Formula & Space group & Method & Result \\
\hline
ZrPd8Cu2 & C2/m & r²SCAN & formation energy per atom -0.36 eV/atom \\
Hf2ZrRh & P4/mmm & r²SCAN & stiffness coefficient c11 202 GPa; stiffness coefficient c12 112 GPa; stiffness coefficient c13 93.0 GPa; stiffness coefficient c33 173 GPa; stiffness coefficient c44 69.6 GPa; stiffness coefficient c66 45.5 GPa \\
Rb3CaAs2O8 & C2/m, No. 12 & r²SCAN & average QTAIM atomic volume of Rb 24.8 Å3; average QTAIM atomic volume of Ca 11.9 Å3; average QTAIM atomic volume of As 7.8 Å3; average QTAIM atomic volume of O 17.1 Å3 \\
Sm & Fm-3m, No. 225 & r²SCAN & interband part of Im ε(ω) at a photon energy of 3 eV 12; interband part of Im ε(ω) at a photon energy of 5 eV 2.2 \\
ZrCu2Li2Se4 & C2/m, No. 12 & r²SCAN & number of electrons in occupied 3d states per Cu atom 9.7; normalized first moment of the occupied Cu 3d projected density of states about the VBM -2.41 eV; number of electrons in occupied 4d states per Zr atom 2.8; number of electrons in occupied 4p states per Se atom 4.9; normalized first moment of the occupied Se 4p projected density of states about the VBM -3.53 eV \\
VAl4O7 & Cmcm, No. 63 & HSE06 & magnitude of the largest V magnetic moment within atomic spheres 2.27 μ_B \\
RuFe4Ta & F-43m, No. 216 & r²SCAN & number of electrons in occupied 5d states per Ta atom 4.0; band center ε_5d − EF of occupied Ta states -2.79 eV; number of electrons in occupied 3d states per Fe atom 6.7; band center ε_3d − EF of occupied Fe states -2.80 eV; number of electrons in occupied 4d states per Ru atom 7.3; band center ε_4d − EF of occupied Ru states -2.66 eV \\
AgMnP2O8 & P-1, No. 2 & r2SCAN+U & average QTAIM atomic volume of Ag 23.1 Å3; average QTAIM atomic volume of Mn 6.5 Å3; average QTAIM atomic volume of P 2.8 Å3; average QTAIM atomic volume of O 14.4 Å3 \\